Calculated properties

r2SCAN+rVV10 predicts that Ag2HgGeSe4 [I-42m, #121] has a mass per unit volume of 6.40 g/cc, an energy above the convex hull of competing phases of 23 meV per atom, a cohesive energy of 2.96 eV per atom and a N(EF) of 0.00 per eV per atom.
DFT-r2SCAN gives Fe7Co24As [Pm-3m, #221] a mass per unit volume of 8.78 g/cc, an energy above the convex hull of competing phases of 116 meV per atom, a cohesive energy of 4.65 eV per atom and a N(EF) of 0.52 per eV per atom.
r2SCAN+rVV10 predicts that BaTeS3 [Pnma, #62] has a mass per unit volume of 4.25 g/cc, an energy above the convex hull of competing phases of -33 meV per atom and a cohesive energy of 3.88 eV per atom.
In the lab, FeTiO3 (ilmenite, R-3) shows a density of 4.788 g/cm³ (at STP). r2SCAN+U predicts that iron titanium trioxide [Cc, #9] has a mass per unit volume of 4.78 g/cc and an energy above the convex hull of competing phases of 25 meV per atom.
DFT-r2SCAN predicts that Li3ScO3 [R-3, #148] has a mass per unit volume of 2.83 g/cc, an energy above the convex hull of competing phases of 46 meV per atom and a cohesive energy of 5.13 eV per atom.
r2SCAN+U+rVV10 gives Al2VO5 [Cmcm] a mass per unit volume of 3.85 g/cc and an energy above the convex hull of competing phases of 54 meV per atom.
DFT-r2SCAN gives Co23Rh24InAs24 [Pm] a mass per unit volume of 10.08 g/cc, an energy above the convex hull of competing phases of 151 meV per atom, a cohesive energy of 4.53 eV per atom and a N(EF) of 0.51 per eV per atom.
r2SCAN+rVV10 gives AgCd2InS4 [Pmn21] a mass per unit volume of 4.85 g/cc, an energy above the convex hull of competing phases of 4 meV per atom and a cohesive energy of 3.27 eV per atom.
r2SCAN+rVV10 gives Li2SrSe2 [P-3m1] a mass per unit volume of 3.76 g/cc, an energy above the convex hull of competing phases of 12 meV per atom and a cohesive energy of 3.91 eV per atom.
r2SCAN+rVV10 predicts that InAlO2 [R-3m] has a mass per unit volume of 6.21 g/cc, an energy above the convex hull of competing phases of 60 meV per atom, a cohesive energy of 5.47 eV per atom and a N(EF) of 0.00 per eV per atom.
DFT-r2SCAN gives layered double perovskite La2CuSnO6 a mass per unit volume of 7.07 g/cc, an energy above the convex hull of competing phases of 19 meV per atom and a cohesive energy of 5.82 eV per atom.
r2SCAN+U+rVV10 predicts that Ca3CoMnO6 [C2/c] has a mass per unit volume of 4.37 g/cc and an energy above the convex hull of competing phases of -31 meV per atom.